Calculated properties

formula & system & theory & remark & avg. Ru 3d ΔBE (initial state, vs. electrode-interior avg.) [eV] & minimum initial-state ΔE$_B$(Ru 3d) relative to the mean E$_B$ inside the electrode [eV] & maximum initial-state Ru 3d binding energy minus the mean value inside the electrode [eV] \\
\hline
pair of Ru(0001) electrodes separated by amorphous HfO$_2$ & model's 10 Ru atoms bonded to nine Ru and one Hf in the electrode in a stack & PBEsol on r²SCAN geometries & atoms' shifts narrowly missed their lab check; one small model of the interface; the stack has a lower, rebuilt form & -0.41 & -0.51 & -0.29 \\